{"formula": "Li3Cs2I5(010) slab", "sg": "C2/m, No. 12", "case": "9.3-Å-thick slab", "xc": "r2SCAN+D3(BJ)-ATM", "remark": "doubtful: it includes the strain energy of another functional's geometry", "surface energy σ [J m⁻²]": 0.2}
{"formula": "SnIn2Au4Sb(100) slab", "sg": "I4/mmm, No. 139", "case": "8.4-Å-thick slab", "xc": "r2SCAN", "surface energy σ [J m⁻²]": 0.4}
{"formula": "Mg4In4Sn", "sg": "I4/mmm", "case": "(001) surface, 6.6 Å film", "xc": "r2SCAN", "surface energy σ [J m⁻²]": 0.6}
{"formula": "ZnRuZr2(110) slab", "sg": "P4/mmm, No. 123", "case": "4.6-Å-thick slab", "xc": "PBEsol", "surface energy σ [J m⁻²]": 1.8}